Computed values

formula; symmetry; case; theory; remark; result
α-cristobalite SiO2(101) with 4.9 single silanols per nm²; -; "reaction O-GeCl3* + H2O → O-GeCl2(OH)* + HCl (co-reactant's ligand exchange; following O-H* + GeCl4 → O-GeCl3* + HCl; the grafted Ge is bonded to one O of the surface), 1.63 nm² cell"; transition-state theory on HSE06-D3(BJ)//r2SCAN+rVV10 with a ωB97M-V cluster correction; r2SCAN+rVV10 missed its lab check on barriers; "common logarithm of the reaction rate in s⁻¹ per open site under 1 Torr of reactant gas at 100 °C -2.8; common logarithm of the reaction rate in s⁻¹ per open site under 1 Torr of reactant gas at 200 °C -2.2; common logarithm of the reaction rate in s⁻¹ per open site under 1 Torr of reactant gas at 300 °C -1.8; common logarithm of the reaction rate in s⁻¹ per open site under 1 Torr of reactant gas at 400 °C -1.5; log10 surface reaction rate constant (s⁻¹, from the adsorbed state, 100 °C) -1.0; log10 surface reaction rate constant (s⁻¹, from the adsorbed state, 200 °C) 1.5"
h-BN-like bulk AlN (layers kept flat) with 6.25% of the cations replaced by Ca and 2.08% of the N atoms removed for charge compensation; -; zero pressure, one Al₄₅Ca₃N₄₇ SQS; PBEsol; not checked against measurements; "unit-cell dimension a 3.345 angstrom; c-axis length 4.191 angstrom"
TiAl; P4/mmm; Br trapped at a vacancy of Ti; PBEsol on rescaled r2SCAN geometries; "not checked against measurements; run without spin, though r2SCAN would give the crystal moments"; "log₁₀ cv for 50% Br trapping at 100 °C (cv in vacancies per host atom) -48.5; log₁₀ cv for 50% Br trapping at 400 °C (cv in vacancies per host atom) -27.3; log₁₀ cv for 50% Br trapping at 800 °C (cv in vacancies per host atom) -17.4"
alpha-Al2O3; R-3c; Hf on Al's site next to Hf on Al's site, charge -1, spin 1/2, about Ci symmetry, nucleus: Hf with 6 O at 2.07 to 2.21 Å, part of the defect and with the most spin, mean of 2 alike; HSE06; "hardly checked against measurements for such a metal; the orbital term is left out, and may be large; the isotropic part lacks core polarization"; "¹⁷⁷Hf Fermi contact hyperfine interaction 15.3 MHz; ¹⁷⁷Hf anisotropic hyperfine parameter b (A∥ = a + 2b) -8.75 MHz"
Al(C₂H₅)₃(ads) → Al(C₂H₅)₂(ads) + C₂H₅(ads) on the Al-terminated (110) surface of Al₃Ti at a N(CH₃)₂ precoverage of 2.9 nm⁻²; -; slab area 1.4 × 10⁻¹⁴ cm² per cell; rev-vdW-DF2; -; "dTS(Al-C), breaking bond 2.22 angstrom; magnitude of the TS imaginary frequency with the slab atoms held fixed 52 cm-1; net QTAIM charge on the adsorbate in the transition state -0.62 e; ZPE(TS) − ZPE(reactant state) 0.01 eV"
intermediate of the gas-phase ligand exchange TiCpCl3 + Al(CH3)3 → Ti(CH3)Cl3 + Al(CH3)2Cp; -; singlet state, after bond formation but before bond cleavage; ωB97X-D3(BJ); -; "entropy with respect to the infinitely separated reactants (298 K, 1 bar) -203.8 J/(mol K); length of the additional Ti-Al bond between the two reactants 2.72 angstrom; MBO of the extra Ti–Al bond between the two reactants 0.27; length of the additional Ti-C bond between the two reactants 2.47 angstrom; MBO of the extra Ti–C bond between the two reactants 0.47; sum of Hirshfeld atomic charges Σq over the fragment from reactant 1 -0.09 e"
the reaction Ta(CH3O)4(NH2)* → Ta(CH3O)4(NH)* + H* on N-terminated ε-TaN(10-11); -; -; harmonic transition-state theory on RPBE//rev-vdW-DF2; a bond is so stretched that an adsorbate may be little more than its pieces; "lg(k_fwd/s⁻¹) at 200 °C 6.8; lg(k_fwd/s⁻¹) at 300 °C 8.0; lg(k_fwd/s⁻¹) at 400 °C 8.9"
MoP; #187; vacancy-mediated migration of Na, substituting for Mo, as a complex with a vacant Mo site; r2SCAN; "not checked against measurements; a structure wasn't relaxed in its final electronic state"; vacancy–solute binding energy, positive for attraction 0.21 eV
aqueous oxidation of the Si-H bond of Si(CH3)3-H (a cluster model of hydrogen-rich SiC or SiCO) by HO2⁻; -; with 3 extra water molecules treated explicitly, 1 mol L⁻¹ etchant, oxidation via a multistep mechanism; ωB97M-V/C-PCM//B3LYP-D4; this method missed its lab check; "free energy of the pre-reaction complex with respect to the isolated reactants at 25 °C 29.8 kJ/mol; first transition-state free energy with respect to infinitely separated reactants (silicon–oxygen bond formation and hydrogen transfer, 25 °C) 101.8 kJ/mol; free-energy difference at 25 °C (first intermediate, an adduct, minus separated reactants) 86.0 kJ/mol; ΔG_TS2 relative to the free reactants (Si-H breaking, T = 25 °C) 88.7 kJ/mol; relative free energy of the bond-cleaved second intermediate bearing a new group on its center (25 °C, sum of isolated reactants set to zero) 28.6 kJ/mol; relative Gibbs free energy G_rel of TS3 versus separated reactants, H-O formation and O-O bond breaking, 25 °C 104.6 kJ/mol"
reaction Si3H8* + F* → SiH3SiH2SiH2* + HF* on Si-terminated IrSi(011) (axes b < a < c) precovered with 5.1 F per nm²; -; slab area 1.57 × 10⁻¹⁴ cm² per cell; RPBE//rev-vdW-DF2; "the barrier may be too high, as the path starts above the reactants' lowest state; the layer rearranges into a higher form than its reference, and a lower one may exist; only an estimate, as no saddle converged; further bonds break past the saddle"; reverse barrier height, Eb,rev, from products at infinite separation on the surface 2.52 eV
second intermediate in the aqueous cleavage of the Si-N bond of SiF-NH at a corner of the cage Si4(NH)6, whose other corners bear H (a cluster model of silicon nitride) by water (helped by H3PO4); -; "3 further explicit waters, etchant at 1 mol/L, associative path; at this point: adduct"; ωB97M-V/SMD//B3LYP-D4; -; Si–N(leaving group) Wiberg bond index 0.68
BH₃ adsorbed on the Pt(111) surface; -; -; detailed balance with unit sticking on rev-vdW-DF2; this method missed its lab check on binding energies; "common logarithm of the desorption rate coefficient k_des in s⁻¹ at 200 °C -9.1; common logarithm of the desorption rate coefficient k_des in s⁻¹ at 300 °C -4.6; common logarithm of the desorption rate coefficient k_des in s⁻¹ at 400 °C -1.5"